At the LAK on r2SCAN geometries level, an In atom (neighbours O at 2.14, 2.20, 2.20, 2.34 and 2.41 Å; H at 1.79 Å; nearest metal In at 3.18 Å; 1.79 Å from the defect) at an O vacancy holding two H (charge 0; as two H on metals; the missing O was bonded to 3 In; nearest metals In at 2.2 Å, In at 2.3 Å, In at 2.4 Å, In at 3.2 Å and In at 3.2 Å) in a-In2O3 (remark: such values missed their lab check, which had only other elements; a learned potential made the glass) shows a quadrupole coupling C_Q of ¹¹⁵In of -357 MHz and a field-gradient asymmetry η of 0.85.

At the r2SCAN meta-GGA level, an In atom (bonded to 5 O and 1 H; to 6 O without the defect; 1.89 Å from the defect) at interstitial H (charge -1; as H on metal; nearest metals Zn at 1.7 Å, In at 1.9 Å, Zn at 2.5 Å, Ga at 2.9 Å and In at 3.2 Å) in non-crystalline In–Ga–Zn oxide with [In]:[Ga]:[Zn] = 5:1:3 (remark: such values missed their lab check, which had only other elements; a learned potential made the glass; usually not the lowest form at this charge) shows a quadrupole coupling C_Q of ¹¹⁵In of -204 MHz and a field-gradient asymmetry η of 0.80.

According to r2SCAN with semicore states, an In atom (bonded to 6 O at 2.09 to 2.24 Å) in amorphous In-Ga oxide (In:Ga = 3:1) (defect-free, quenched sample 8) (remark: such values missed their lab check, which had only other elements; a learned potential made the glass) has a quadrupole coupling C_Q of ¹¹⁵In of -177 MHz.

According to LAK on r2SCAN geometries, an In atom (bonded to 6 O; 3.67 Å from the defect) at interstitial H (charge -1; as a hydroxyl; nearest metals Zn at 2.2 Å, In at 2.3 Å, In at 2.6 Å, In at 2.8 Å and In at 3.4 Å) in amorphous In-Zn oxide (In:Zn = 5:1) (remark: such values missed their lab check, which had only other elements; a learned potential made the glass; it may ionize in a larger cell; metals trap two of the electrons, and in HSE06 such forms are almost never as stable as charge +1) has a quadrupole coupling C_Q of ¹¹⁵In of 151 MHz.

According to r2SCAN meta-GGA, an In atom (bonded to 5 O; to 6 O without the defect; 2.61 Å from the defect) at an O vacancy with one H 2.2 Å away (charge -1; as H on metal; the missing O was bonded to 4 In; the metals nearest to the vacant site are In at 1.8 Å, In at 2.0 Å, In at 2.4 Å, In at 2.6 Å and In at 3.7 Å) in amorphous In-Ga-Zn oxide (In:Ga:Zn = 3:1:1) (remark: such values missed their lab check, which had only other elements; a learned potential made the glass; it may ionize in a larger cell; metals trap two of the electrons, and in HSE06 such forms are almost never as stable as charge +1) has a quadrupole coupling C_Q of ¹¹⁵In of -205 MHz and a field-gradient asymmetry η of 0.62.

At the LAK on r2SCAN geometries level, an In atom (bonded to 6 O; 3.73 Å from the defect) at an O vacancy with one H 3.5 Å away (charge -1; as H on metal; the missing O was bonded to 2 In and 1 Ga; the metals nearest to the vacant site are In at 1.7 Å, In at 1.8 Å, In at 2.1 Å, In at 3.0 Å and In at 3.6 Å) in non-crystalline In–Ga–Zn oxide with [In]:[Ga]:[Zn] = 4:1:1 (remark: such values missed their lab check, which had only other elements; a learned potential made the glass; it may ionize in a larger cell; metals trap two of the electrons, and in HSE06 such forms are almost never as stable as charge +1) shows a quadrupole coupling C_Q of ¹¹⁵In of -132 MHz.

According to LAK on r2SCAN geometries, an In atom (bonded to 5 O; 3.08 Å from the defect) at an O vacancy holding one H (charge -1; as H on metal; the missing O was bonded to 2 In and 2 Ga; nearest metals Ga at 1.8 Å, In at 2.4 Å, Ga at 2.5 Å, In at 3.1 Å and In at 3.3 Å) in non-crystalline In–Ga–Zn oxide with [In]:[Ga]:[Zn] = 2:3:1 (remark: such values missed their lab check, which had only other elements; a learned potential made the glass; it may ionize in a larger cell; metals trap two of the electrons, and in HSE06 such forms are almost never as stable as charge +1) has a quadrupole coupling C_Q of ¹¹⁵In of 324 MHz.

According to HSE06 on r2SCAN geometries, an In atom (bonded to 6 O; 3.02 Å from the defect) at an O vacancy holding one H (charge -1; as H on metal; the missing O was bonded to 3 In and 1 Ga; nearest metals Ga at 1.5 Å, In at 2.4 Å, In at 2.4 Å, In at 2.5 Å and Ga at 3.6 Å) in amorphous InGaO_x (In/Ga = 1/1) (remark: such values missed their lab check, which had only other elements; a learned potential made the glass; it may ionize in a larger cell; metals trap two of the electrons, and in HSE06 such forms are almost never as stable as charge +1) has a quadrupole coupling C_Q of ¹¹⁵In of 215 MHz.

According to LAK on r2SCAN geometries, an In atom (bonded to 5 O at 2.09 to 2.24 Å) in non-crystalline In–Ga–Zn oxide with [In]:[Ga]:[Zn] = 2:1:3 (quenched, defect-free, sample ID 7) (remark: such values missed their lab check, which had only other elements; a learned potential made the glass) has a quadrupole coupling C_Q of ¹¹⁵In of 283 MHz.

At the r2SCAN meta-GGA level, an In atom (bonded to 5 O; to 6 O without the defect; 2.94 Å from the defect) at interstitial H (charge -1; as H on metal; nearest metals In at 1.8 Å, Ga at 2.4 Å, Ga at 2.9 Å, In at 2.9 Å and Zn at 3.0 Å) in non-crystalline In–Ga–Zn oxide with [In]:[Ga]:[Zn] = 3:2:1 (remark: such values missed their lab check, which had only other elements; a learned potential made the glass; usually not the lowest form at this charge) shows a quadrupole coupling C_Q of ¹¹⁵In of 238 MHz and a field-gradient asymmetry η of 0.41.

At the r2SCAN meta-GGA level, an In atom (with a share of the trapped electrons; neighbours O at 2.06, 2.21, 2.22, 2.24 and 2.29 Å; nearest metal In at 3.03 Å; 2.75 Å from the defect) at interstitial H (charge -1; as a hydroxyl; nearest metals Zn at 2.5 Å, In at 2.6 Å, In at 2.8 Å, In at 2.9 Å and In at 3.3 Å) in non-crystalline In–Ga–Zn oxide with [In]:[Ga]:[Zn] = 10:1:1 (remark: such values missed their lab check, which had only other elements; a learned potential made the glass; it may ionize in a larger cell; metals trap two of the electrons, and in HSE06 such forms are almost never as stable as charge +1) shows a quadrupole coupling C_Q of ¹¹⁵In of 178 MHz and a field-gradient asymmetry η of 0.88.

At the r2SCAN with semicore states level, an In atom (bonded to 6 O at 2.11 to 2.38 Å) in amorphous In-Ga oxide (In:Ga = 2:1) (defect-free, quenched sample 7) (remark: such values missed their lab check, which had only other elements; a learned potential made the glass) shows a quadrupole coupling C_Q of ¹¹⁵In of 286 MHz.

At the HSE06 on r2SCAN geometries level, an In atom (bonded to 4 O; to 5 O without the defect; 2.56 Å from the defect) at an O vacancy (charge +2; the missing O was bonded to 3 In and 1 Zn; nearest metals In at 2.0 Å, Zn at 2.4 Å, In at 2.5 Å, In at 2.6 Å and Zn at 3.2 Å) in amorphous InZnO_x (In/Zn = 2/1) (remark: such values missed their lab check, which had only other elements; a learned potential made the glass) shows a quadrupole coupling C_Q of ¹¹⁵In of 260 MHz.

According to LAK on r2SCAN geometries, an In atom (bonded to 5 O; to 6 O without the defect; 3.26 Å from the defect) at interstitial H (charge +1; as a hydroxyl; nearest metals Zn at 2.3 Å, In at 2.7 Å, Zn at 2.8 Å, In at 2.9 Å and Zn at 3.0 Å) in amorphous InZnO_x (In/Zn = 1/2) (remark: such values missed their lab check, which had only other elements; a learned potential made the glass; includes a lasting rearrangement of the glass) has a quadrupole coupling C_Q of ¹¹⁵In of 177 MHz.

According to r2SCAN meta-GGA, an In atom (bonded to 5 O; 2.74 Å from the defect) at an O vacancy (charge 0; the missing O was bonded to 2 In and 1 Ga; nearest metals In at 1.5 Å, Ga at 1.7 Å, Zn at 2.5 Å, In at 2.7 Å and Ga at 3.0 Å) in low-density a-InGaZnO4 (ρ = 4.75 g/cm³) (remark: such values missed their lab check, which had only other elements; a learned potential made the glass; includes a lasting rearrangement of the glass) has a quadrupole coupling C_Q of ¹¹⁵In of 388 MHz and a field-gradient asymmetry η of 0.10.

According to HSE06 on r2SCAN geometries, an In atom (with a share of the trapped electrons; neighbours O at 2.15, 2.25 and 2.48 Å; nearest metal Zn at 2.71 Å; 2.31 Å from the defect) at an O vacancy holding one H (charge -1; as H on metal; the missing O was bonded to 2 In and 2 Zn; nearest metals Zn at 1.8 Å, Zn at 2.0 Å, In at 2.3 Å, In at 2.7 Å and Zn at 3.4 Å) in amorphous In-Zn oxide (In:Zn = 1:5) (remark: such values missed their lab check, which had only other elements; a learned potential made the glass; it may ionize in a larger cell; metals trap two of the electrons, and in HSE06 such forms are almost never as stable as charge +1) has a quadrupole coupling C_Q of ¹¹⁵In of 280 MHz and a field-gradient asymmetry η of 0.54.

At the HSE06 on r2SCAN geometries level, an In atom (bonded to 6 O; to 5 O without the defect; 3.29 Å from the defect) at interstitial H (charge -1; as a hydroxyl; nearest metals Ga at 2.3 Å, Ga at 2.4 Å, Ga at 2.6 Å, Ga at 3.0 Å and In at 3.3 Å) in amorphous In-Ga oxide (In:Ga = 1:2) (remark: such values missed their lab check, which had only other elements; a learned potential made the glass; metals trap two of the electrons, and in HSE06 such forms are almost never as stable as charge +1) shows a quadrupole coupling C_Q of ¹¹⁵In of -227 MHz.

At the LAK on r2SCAN geometries level, an In atom (bonded to 5 O; 3.45 Å from the defect) at an O vacancy (charge +2; the missing O was bonded to 1 In and 2 Zn; nearest metals Zn at 2.2 Å, In at 2.2 Å, Zn at 2.2 Å, Zn at 2.5 Å and Zn at 2.8 Å) in amorphous InZnO_x (In/Zn = 1/3) (remark: such values missed their lab check, which had only other elements; a learned potential made the glass) shows a quadrupole coupling C_Q of ¹¹⁵In of 281 MHz.

According to HSE06 on r2SCAN geometries, an In atom (bonded to 6 O; to 5 O without the defect; 3.76 Å from the defect) at an O vacancy holding one H (charge -1; as H on metal; the missing O was bonded to 3 In; nearest metals In at 2.1 Å, In at 2.2 Å, In at 2.3 Å, Zn at 3.1 Å and Zn at 3.2 Å) in amorphous InZnO_x (In/Zn = 1/1) (remark: such values missed their lab check, which had only other elements; a learned potential made the glass; it may ionize in a larger cell; metals trap two of the electrons, and in HSE06 such forms are almost never as stable as charge +1) has a quadrupole coupling C_Q of ¹¹⁵In of -367 MHz.